Calculated properties

According to DFT-r2SCAN, Al6InCu6 [Immm, No. 71] (remark: metallic, and in good metals electrons carry most of the heat) has a bulk/shear modulus ratio of 3.04, a vl of 5.27 km s⁻¹, a shear wave velocity of 2.52 km s⁻¹, an average elastic wave velocity vm of 2.83 km s⁻¹, a Debye temperature of 348 K and a minimum lattice thermal conductivity κ_min of 0.98 W/(m K).
According to DFT-HSE06, PuHI [P4/nmm, No. 129] has a theoretical minimum direct band gap of 0.72 eV.
At the DFT-r2SCAN level, TiPdB [Cmcm] shows a n(Ti 3d) per atom summed over filled states of 2.8, an occupied Ti 3d band center relative to the Fermi level of -2.42 eV, a n(Pd 4d) per atom summed over filled states of 9.2, an occupied Pd 4d band center relative to the Fermi level of -3.20 eV, a n(B 2p) per atom summed over filled states of 2.6 and an occupied B 2p band center relative to the Fermi level of -4.13 eV.
At the r2SCAN shifted to the HSE06 gap level, Pu2CeLi3Se6 [C2/m, No. 12] shows a theoretical E_onset − Eg of 0.03 eV, a direct optical absorption onset E_onset at 10 μm⁻¹ of 3.75 eV, a direct absorption coefficient at 589 nm of 0.00 per μm and a photovoltaic efficiency limit of a 0.5 μm film from direct optical transitions of 6.2 %.
According to r2SCAN+rVV10, C10H8BrN [P2_1/c, No. 14] has a magnitude of CQ(Br) of 543 MHz and a Br NQR frequency ν_NQR (highest line) of 272 MHz.
According to r2SCAN+rVV10, BiGaIn3 [P2_1/m, No. 11] has a density of states at the Fermi level with spin-orbit coupling of 0.36 per eV per atom.
At the DFT-r2SCAN level, ordered CuSiAs0.5P1.5 [C2, No. 5] shows a bare intraband plasma frequency ħω_p of 3.64 eV, a lowest-energy plasmon of 18.04 eV, a solar-weighted absorptance of an optically thick sample of 55 %, a T_vis of a 10 nm film of 77 %, a hyperbolic window width of 0.00 eV and a mean ε2 over 800–2500 nm (interband only, no Drude term) of 15.
At the r2SCAN+rVV10 shifted to the HSE06 gap level, RuTlNaBr6 [C2, No. 5] shows a theoretical E_onset − Eg of 0.06 eV, a direct optical absorption onset E_onset at 10 μm⁻¹ of 1.68 eV, a direct absorption coefficient at 589 nm of 15 per μm and a photovoltaic efficiency limit of a 0.5 μm film from direct optical transitions of 30.2 %.
According to r2SCAN+rVV10, Bi3PdBa2 [Pmm2, No. 25] has a C_abs/V of a small sphere in water (400–700 nm) of 16 μm²/μm³ and a C_abs/V of a small sphere in water (700–1350 nm) of 6.4 μm²/μm³.
According to DFT-r2SCAN, PtSn5 [I4/mcm] has a worst-axis resistivity scaling figure of merit ρ0 × λ of 17.2 ×10⁻¹⁶ Ω m².
At the r2SCAN+U level, FeKCl2F [P4/mmm, No. 123] shows a n(K 3p) per atom summed over filled states of 6.0, an occupied K 3p band centre relative to the VBM of -12.43 eV, a n(Fe 3d) per atom summed over filled states of 6.2, an occupied Fe 3d band centre relative to the VBM of -3.30 eV, a n(Cl 3p) per atom summed over filled states of 5.7 and an occupied Cl 3p band centre relative to the VBM of -2.42 eV.
At the DFT-r2SCAN level, Pt6MgLa2B [R-3m, No. 166] shows a density of states at the Fermi level with spin-orbit coupling of 0.30 per eV per atom and a spin-orbit-corrected cohesive energy E_coh of 5.56 eV/atom.